DFT results

compound  system  theory  remark  result
Si₀.₅Ge₀.₅(100) 2×1 with a single F bonded to each dimer atom  etch step F(g) → F (on its neighbour Si), with the surface's Si-Si parted (the first reaction of F• near the Ge-Si dimer bond of (*Ge)2(*SiF)GeF), surface area of 1.22 nm² per cell  r2SCAN+rVV10  this method missed its lab check on barriers; a barrierless path may exist; a lower path may exist; a structure isn't fully relaxed; another bond may react more easily; its electronic state is in doubt; one random arrangement of the alloy; semilocal DFT tends to lower or remove radicals' barriers; the etchant has already bound at the start; the saddle covers only part of the step; the saddle may be that of another motion  reverse activation barrier, E_a,rev 0.89 eV
the reaction NiCl2(g) + 15/4 SiH3Cl(g) → NiSi2(s) + 1/2 SiCl4(g) + 5/4 SiHCl3(g) + 5 H2(g)  -  rev-vdW-DF2  this method missed its lab check, putting depositions too far uphill  reaction energy (electronic) -4.63 eV; thermodynamic driving force as ΔG of reaction at 200 °C, each gas at 1 bar -5.25 eV; thermodynamic driving force as ΔG of reaction at 300 °C, each gas at 1 bar -5.35 eV; thermodynamic driving force as ΔG of reaction at 400 °C, each gas at 1 bar -5.46 eV
P42/nmc tetragonal HfO₂, Nd on 6.25% of cation sites, compensating O vacancies on 1.56% of O sites  stress-free, Hf₃₀Nd₂O₆₃ SQS supercell, one configuration  r2SCAN+rVV10  the tetragonal cell is distorted, and is tetragonal only on average  average AIM (Bader) charge of Nd 2.22 e; average AIM (Bader) charge of Hf 2.73 e; average AIM (Bader) charge of O -1.37 e
glassy InGaZnO₄  O atom (neighbours Ga at 1.89 Å (which has 5 O), Zn at 2.11 Å (4 O), In at 2.18 Å (6 O), In at 2.20 Å (6 O)), quenched structure 4, no defects, broadening of 1 eV, energy axis shifted so the ZnO peak matches experiment  r2SCAN with a full core hole  such values missed their lab check; a learned potential made the glass  O K-edge absorption threshold (taken at a cross-section of 0.25 Mb) 531.85 eV; center of mass of the O K-edge XAS spectrum between 528 and 548 eV 538.70 eV; photon energy of the 1st of 2 absorption maxima at the oxygen K edge 534.0 eV; absorption peak position E_peak at the O K edge (peak 2 of 2) 539.2 eV
wurtzite AlN alloyed with Mg and Ta at 25% and 12.5% of the cation sites, respectively  (0001)-oriented film at +1% biaxial strain, single Al₃₀Mg₁₂Ta₆N₄₈ special quasirandom structure, monodomain  r2SCAN+rVV10  not checked against measurements  piezoelectric tensor element e33 2.39 C/m2; piezoelectric tensor element e31 -0.51 C/m2; piezoelectric tensor element e15 -0.20 C/m2; effective e31 of a clamped film -1.84 C/m2
atomic O adsorbed on Rh(111) precovered with 2.0 CH2CHCH2 per nm²  1.01 nm² cell  optB88-vdW//rev-vdW-DF2  the same calculation in rev-vdW-DF2 missed its lab check on clean surfaces  formation energy relative to H₂O(g) and H₂(g) 0.11 eV; ΔE_ads relative to the clean surface (positive = weaker adsorption) -0.05 eV
Li (single atom) / free-standing 1L h-BN with one V_N  -  rev-vdW-DF2 on r2SCAN+rVV10 geometries  the same calculation in r2SCAN+rVV10 missed its lab check  depth of the deepest binding site below the free-atom energy (positive if bound) 1.60 eV; energy at the top of the pass-through barrier, relative to the atom far from the sheet 1.42 eV; energy at the most stable site relative to an adatom on the pristine sheet -1.42 eV; energy at the through-sheet saddle point with respect to an adatom on the defect-free sheet 1.59 eV
La-for-Hf substitution at a (011)-plane 90° domain wall with head-to-tail polarization in the Pca2_1 phase of HfO₂  twinned by (a,c,b) so that b and c swap, net defect charge -1, site (0.5, 0.5, 0) of the nonpolar prototype cell, 74 Å² of domain wall for each defect, wall propagation with oxygens staying within their cation tetrahedra  PBEsol on r2SCAN+rVV10 geometries  not checked against measurements; the periodic cell distorts the wall's potential step; the wall slides freely from some places; uncorrected for its images' field, which can attract the wall  overall energy barrier for the domain wall to pass the defect, easier direction 0.457 eV; maximum cumulative energy rise as the domain wall passes the defect, harder direction 0.524 eV